DFT results

RPBE on rescaled r²SCAN geometries gives brittle cleavage along a (100) sheet of Cl solutes occupying N lattice sites in TiN [Fm-3m, #225] (Cl at 2.79 atoms per nm² = 1 per 4 primitive cells of the plane, no net charge, fracture between atomic planes spaced 2.12 Å, Ti+N-terminated on both sides) (remark: not checked against measurements) a change in relaxed ideal work of fracture per Cl atom (energy at the new surface minus that in the bulk, negative if embrittling) of -4.36 eV, a relative change in relaxed cleavage energy compared with the pristine crystal of -93.6 % and a relaxed W_sep (total for the two surfaces) of 0.131 J/m².